Formula  Case  Theory  Remark  Result
surface reaction NH₂(a) → NH(a) + H(a) on Ru(101̄5) at a pre-existing NH coverage of 8.9 nm⁻²  1.35 nm² of surface per periodic cell  optB88-vdW//rev-vdW-DF2  the same calculation in rev-vdW-DF2 missed its lab check on clean surfaces' barriers  intrinsic activation energy of the surface step, from the adsorbed reactant 1.68 eV; difference in gas-referenced transition-state energy between the covered and clean surfaces (covered − clean) 1.09 eV
the reaction CHC(CH)O* → CHCO* + CH* on Al/Ru-terminated RuAl(110)  -  optB88-vdW//rev-vdW-DF2  the same calculation in rev-vdW-DF2 missed its lab check  intrinsic activation energy of the surface step, from the adsorbed reactant 0.43 eV
the reaction Al(hfac)(CH3)2* → Al(CH3)2* + hfac* on Cu(111)  hfac: hexafluoroacetylacetonate  rev-vdW-DF2  this method missed its lab check; only an estimate, as no saddle converged  intrinsic activation energy of the surface step, from the adsorbed reactant 1.55 eV; saddle-point energy with respect to the gaseous reactant 0.96 eV
the reaction Mo(C6H6)(CO)3* → Mo(cyclo[CCHCHCHCHCH])(CO)3* + H* on Mo(110) precovered with 9.1 CO per nm²  1.75 nm² cell  optB88-vdW//rev-vdW-DF2  the same calculation in rev-vdW-DF2 missed its lab check on clean surfaces' barriers; the barrier may be too high, as the path starts above the reactants' lowest state  intrinsic activation energy of the surface step, from the adsorbed reactant 2.98 eV
elementary step Ir(acac)(CO)₂(ads) → Ir(acac)(CO)(ads) + CO(ads) on NH-precovered Ir(211) (7.7 NH/nm²)  1.82 nm² cell, acac: acetylacetonate  r2SCAN+rVV10//rev-vdW-DF2  the same calculation in rev-vdW-DF2 missed its lab check on clean surfaces' barriers; it may split as it lands; the barrier may be far too high, as the path may not begin at the reactant's lowest pose; the surface itself rearranges; the layer rearranges into a higher form than its reference, and a lower one may exist  intrinsic activation energy of the surface step, from the adsorbed reactant 0.75 eV
SiH₂Cl₂* → SiH₂Cl* + Cl* on Ni/Si-terminated NiSi(111) with 8.6 preadsorbed CO per nm²  1.16 nm² of surface per periodic cell  r2SCAN+rVV10//rev-vdW-DF2  the same calculation in rev-vdW-DF2 missed its lab check on clean surfaces' barriers; the surface itself rearranges; the barrier may be too high, as the path starts above the reactants' lowest state; the layer rearranges into a higher form than its reference, and a lower one may exist  intrinsic activation energy of the surface step, from the adsorbed reactant 3.08 eV
surface reaction SiH₃Cl* → SiH₃* + Cl* on the silicon-terminated (111) face of C54-phase TiSi₂ at an initial CH₃ coverage of 10.3 per nm²  1.36 nm² of surface per periodic cell  rev-vdW-DF2  this method missed its lab check on clean surfaces' barriers; the surface itself rearranges; the layer rearranges into a lower form than its reference; the layer has a lower arrangement that the search missed; counts from the reactant's rearranged layer; the top may be too high, as its layer is in a higher form than the reactant's; may include a further rebuilding of the surface; the barrier may be too low, as DFT didn't follow the whole path  intrinsic activation energy of the surface step, from the adsorbed reactant 2.45 eV
decomposition of an adsorbed EtCp ligand to adsorbed cyclo[C(CHCH₃)CHCHCHCH] and adsorbed H on Rh(100)  -  r2SCAN+rVV10//rev-vdW-DF2  the same calculation in rev-vdW-DF2 missed its lab check  intrinsic activation energy of the surface step, from the adsorbed reactant 0.17 eV
the reaction CH2C(CH)N* → CH2CN* + CH* on Al/Cu-terminated η2-CuAl(001) (axes b < c < a)  -  optB88-vdW//rev-vdW-DF2  the same calculation in rev-vdW-DF2 missed its lab check; the surface itself rearranges  intrinsic activation energy of the surface step, from the adsorbed reactant 1.42 eV
reaction Co(acac)2* → Co(CH3C(O)CHC(CH2)O)(acac)* + H* on Si-terminated CoSi2(111) precovered with 16.1 Si per nm²  1.49 nm² cell, acac: acetylacetonate  optB88-vdW//rev-vdW-DF2  the same calculation in rev-vdW-DF2 missed its lab check on clean surfaces' barriers  intrinsic activation energy of the surface step, from the adsorbed reactant 1.02 eV; saddle-point energy with respect to the gaseous reactant -1.15 eV; difference in gas-referenced transition-state energy between the covered and clean surfaces (covered − clean) 0.43 eV
reaction AlH(Me-amd)* → AlH* + Me-amd* on Al/Cu-terminated θ-CuAl2(101)  Me-amd: N,N'-dimethylacetamidinate  r2SCAN+rVV10//rev-vdW-DF2  the same calculation in rev-vdW-DF2 missed its lab check  intrinsic activation energy of the surface step, from the adsorbed reactant 0.85 eV
reaction Al(N(CH3)2)3* → Al(N(CH3)2)2* + N(CH3)2* on Al/Ni-terminated NiAl(110) precovered with 3.0 (EtCp) per nm²  1.64 nm² of surface per periodic cell  optB88-vdW//rev-vdW-DF2  the same calculation in rev-vdW-DF2 missed its lab check on clean surfaces' barriers; it may split as it lands; the layer rearranges into a higher form than its reference, and a lower one may exist  intrinsic activation energy of the surface step, from the adsorbed reactant 2.27 eV
the reaction Pt(CH3)3(Cp)* → Pt(CH2)(CH3)2(Cp)* + H* on Si-terminated PtSi(011) (axes b < a < c) precovered with 15.8 Si per nm²  1.58 nm² cell  rev-vdW-DF2  this method missed its lab check on clean surfaces' barriers; the search may have missed a lower arrangement of the layer  intrinsic activation energy of the surface step, from the adsorbed reactant 1.80 eV; saddle-point energy with respect to the gaseous reactant 1.16 eV
the reaction Zr(CH3CH(CH2)CH3)I3* → Zr(CH3C(CH2)CH3)I3* + H* on Al-terminated D023-ZrAl3(110)  -  RPBE//rev-vdW-DF2  the barrier may be too low, as DFT didn't follow the whole path  intrinsic activation energy of the surface step, from the adsorbed reactant 0.53 eV
H loss from SiHF₃* to give SiF₃* and H* on the Si-terminated (210) facet of HfSi (axis convention b < c < a)  -  rev-vdW-DF2  this method missed its lab check  intrinsic activation energy of the surface step, from the adsorbed reactant 0.13 eV; saddle-point energy with respect to the gaseous reactant -0.91 eV
surface reaction MoCl₅* → MoCl₄* + Cl* on silicon-terminated Mo₃Si(110) precovered with 5.9 CH₃/nm²  1.35 nm² of surface per periodic cell  rev-vdW-DF2  this method missed its lab check on clean surfaces' barriers; the layer rearranges into a higher form than its reference, and a lower one may exist  intrinsic activation energy of the surface step, from the adsorbed reactant 0.44 eV; saddle-point energy with respect to the gaseous reactant -1.93 eV; difference in gas-referenced transition-state energy between the covered and clean surfaces (covered − clean) 1.59 eV
the reaction COOH* → CO* + OH* on Si/Ti-terminated Ti5Si3(0001)  -  rev-vdW-DF2  this method missed its lab check; the program warned about an electronic state  intrinsic activation energy of the surface step, from the adsorbed reactant 0.17 eV
decomposition of CH₃CCHCCH* to CH₂CCHCCH* and H* on the Sc/Si-terminated (010) surface of ScSi indexed with c < a < b  -  rev-vdW-DF2  this method missed its lab check  intrinsic activation energy of the surface step, from the adsorbed reactant 0.79 eV
the reaction Ni(Me-amd)* → Ni(CH3NC(CH3)NCH2)* + H* on Al-terminated Ni2Al3(10-11)  Me-amd: N,N'-dimethylacetamidinate  r2SCAN+rVV10//rev-vdW-DF2  the same calculation in rev-vdW-DF2 missed its lab check; the barrier may be too low, as DFT didn't follow the whole path  intrinsic activation energy of the surface step, from the adsorbed reactant 0.59 eV
Si₃H₈* dissociation into SiH₃SiHSiH₃* and H* on Si-terminated NbSi₂(101̄2) with 9.1 preadsorbed Cl atoms per nm²  1.53 nm² of surface per periodic cell  RPBE//rev-vdW-DF2  the surface itself rearranges; an adsorbed state may be short-lived; it may split as it lands; the layer has a lower arrangement that the search missed; the barrier may be too high, as the path starts above the reactants' lowest state; the layer rearranges into a higher form than its reference, and a lower one may exist; the search may have missed a lower arrangement of the layer; may include a further rebuilding of the surface; the reactant is unbound in this method, so this means little  intrinsic activation energy of the surface step, from the adsorbed reactant 2.70 eV
RhCl(CO)₂* → Rh(CO)₂* + Cl* on Al/Rh-terminated RhAl(110) with 3.0 preadsorbed CH₃CH(CH₂)CH₃ per nm²  1.01 nm² of surface per periodic cell  optB88-vdW//rev-vdW-DF2  the same calculation in rev-vdW-DF2 missed its lab check on clean surfaces' barriers  intrinsic activation energy of the surface step, from the adsorbed reactant 0.02 eV; saddle-point energy with respect to the gaseous reactant -3.13 eV
WCl₆* → WCl₅* + Cl* step on Si-terminated t-WSi₂(112) at a N(CH₃)₂ precoverage of 3.2 nm⁻²  1.24 nm² of surface per periodic cell  RPBE//rev-vdW-DF2  it may split as it lands; the top lies below the separated reactants or products  intrinsic activation energy of the surface step, from the adsorbed reactant -0.03 eV
SiH₂Cl₂(ads) → SiHCl₂(ads) + H(ads) on Si-terminated RhSi(011), MnP structure with axes b < a < c, at an Cl precoverage of 8.8 nm⁻²  1.58 nm² of surface per periodic cell  optB88-vdW//rev-vdW-DF2  the same calculation in rev-vdW-DF2 missed its lab check on clean surfaces' barriers  intrinsic activation energy of the surface step, from the adsorbed reactant 0.95 eV; saddle-point energy with respect to the gaseous reactant 0.51 eV
reaction Al(N(CH3)2)3* → Al(N(CH3)2)2* + N(CH3)2* on Al/Sc-terminated Al3Sc(111) precovered with 15.3 Al per nm²  2.03 nm² of surface per periodic cell  r2SCAN+rVV10//rev-vdW-DF2  the same calculation in rev-vdW-DF2 missed its lab check on clean surfaces' barriers; the surface itself rearranges; the layer rearranges into a higher form than its reference, and a lower one may exist  intrinsic activation energy of the surface step, from the adsorbed reactant 0.81 eV; saddle-point energy with respect to the gaseous reactant -1.73 eV; difference in gas-referenced transition-state energy between the covered and clean surfaces (covered − clean) -0.11 eV